1. monolayer SnSiSeTe adopting the SnS structure, with Si and Te located above Sn and Se, uniform polarization reversal, lattice kept fixed, s = all-atom arc length along the path: r²SCAN+rVV10 (remark: not checked against measurements) polar displacement of the metals along the armchair axis at s = 0.07 Å 0.36 Å, polar displacement of the metals along the armchair axis at s = 0.18 Å 0.29 Å, polar displacement of the metals along the armchair axis at s = 0.25 Å 0.24 Å, polar displacement of the metals along the armchair axis at s = 0.35 Å 0.16 Å, polar displacement of the metals along the armchair axis at s = 0.43 Å 0.09 Å, polar displacement of the metals along the armchair axis at s = 0.53 Å 0.00 Å